Computed values

Calculations on a surface Hf atom (bonded to 6 O, and to N of the adsorbate; 1.9 Å below the adsorbate-free surface's top heavy atom) beside intact adsorbed Hf(NEtMe)4 on hydroxylated (1̄11) surface of monoclinic HfO₂ (2.3 terminal OH/nm², 2.3 bridging OH/nm², 2.3 H₂O/nm²) (θ = 0.76 nm⁻²) with r2SCAN ΔSCF on r2SCAN+rVV10 geometries (remark: its lab check passed, but had no case like this; at best metastable, as a reacted form is lower; a bond of the surface opens; less sure for a transition metal in a compound) yield a core-level Hf 4f7/2 binding-energy shift (relative to the substrate's own line) of 0.10 eV, an initial-state part of the Hf 4f7/2 shift (relative to the substrate's own line) of 0.16 eV and a final-state (screening) part of the Hf 4f7/2 shift (relative to the substrate's own line) of -0.06 eV.